* HfFeCoGa (F-43m, cubic): PET-OMat-S (machine-learned potential) bulk elastic modulus 172 GPa
* Hf<sub>2</sub>PdSi<sub>2</sub> (Immm, orthorhombic), 1.5 GPa: r²SCAN-L volume per atom 16.4 Å^3/atom
* wurtz-stannite Cu<sub>2</sub>ZnSiS<sub>4</sub>, 10 GPa: DSH calculated band-gap energy 3.56 eV; vs measured: Cu2ZnSiS4 (wurtz-stannite, Pmn21) at ambient pressure: band gap = 2.97 eV (300 K, indirect)
* Mg<sub>2</sub>SiGeO<sub>6</sub> (C2/m, monoclinic): DFT-r2SCAN frequency of the highest optical mode at Γ in the computed cell 794.6 cm⁻¹, ΔH<sub>mix</sub> relative to MgSiO<sub>3</sub> (Cmcm) and MgGeO<sub>3</sub> (Cmcm) 9.674 meV atom⁻¹
* Cd<sub>2</sub>ZnSeTeS (Cc, monoclinic): DFT-HSE06 calculated band-gap energy 1.93 eV
* BaCaPd (P2<sub>1</sub>/m, monoclinic): DFT-HSE06 volume per atom 38.4 Å^3/atom
* SrCaI<sub>4</sub> (P2/m, monoclinic), under biaxial strain of +2% in the (100) plane: HISS+SOC calculated band-gap energy 4.77 eV
* VGeAs (I4mm, tetragonal): DFT-HSE06 (remark: doubtful: the run may have ended in a false, metastable or unconverged electronic or spin state) electronic DOS in a window of about ±0.2 eV centered on the Fermi energy 0.201 states/eV per atom, mean Fermi velocity ⟨v<sub>F</sub>⟩ 3.197 10⁵ m/s
* LuRh<sub>2</sub>PtB (P4/mmm, tetragonal): DFT-r2SCAN volume per atom 14.6 Å^3/atom
* C15 NaPt2 (Fd-3m): optB88-vdW formation energy -0.37 eV per atom
* Zn<sub>6</sub>TiO<sub>8</sub> (Fm-3m, cubic), +1.5% [111] uniaxial strain: HISS calculated E<sub>g</sub> (direct) 4.291 eV
* Mg<sub>3</sub>PCl<sub>3</sub> (Pm-3m, cubic): BEEF-vdW m<sub>e</sub>* 0.36 m_0